[DFT (r2SCAN)] Ca6PtGa2 (P-62m), (0001) surface: surface energy = 0.61 J/m²
[r2SCAN+rVV10] TaTe2Cl6 (P-1), (110)-oriented surface: surface energy = 0.16 J/m²
[DFT (r2SCAN)] Y2Pd (I4/mcm), (211)-oriented surface: surface energy = 1.03 J/m²
[DFT (r2SCAN)] InSi23 (Pm-3n), (211)-oriented surface: surface energy = 1.06 J/m²
[r2SCAN+rVV10] Ga5As3S3 (Pmm2), (100)-oriented surface: surface energy = 0.84 J/m²
[DFT (r2SCAN)] ZnAlAsTe (P-42_1m), (110)-oriented surface: surface energy = 0.55 J/m²
[r2SCAN+rVV10] NiPdSb2 (P-3m1), (10-11)-oriented surface, nonmagnetic calculation: surface energy = 1.18 J/m²
[DFT (r2SCAN)] Cu24Al7Sn (Imm2), (001) surface: surface energy = 1.37 J/m²
[DFT (r2SCAN)] cubic boron arsenide, (311)-oriented surface (remark: may be polar): surface energy = 1.94 J/m²
[DFT (r2SCAN)] ZnIn2SnP4 (I-42m), (110)-oriented surface: surface energy = 0.76 J/m²
[DFT (r2SCAN)] Sc2TiN3 (P4/nmm), (110)-oriented surface: surface energy = 1.30 J/m²
[DFT (r2SCAN)] Sr2NiO4 (Pbam), (021) surface, no spin (remark: perhaps lowered by a distortion): surface energy = 0.74 J/m²
[DFT (r2SCAN)] SrCaPrSbO6 (P-1), (100)-oriented surface: surface energy = 1.19 J/m²
[DFT (r2SCAN)] MnNb35N18 (P1), (10-1) surface: surface energy = 2.55 J/m²
[r2SCAN+rVV10] NiAs-type magnesium selenide (P6_3/mmc), (10-11)-oriented surface: surface energy = 0.80 J/m²
[DFT (r2SCAN)] Sn5O6 (P-1), (210) surface (remark: perhaps lowered by a distortion): surface energy = 0.42 J/m²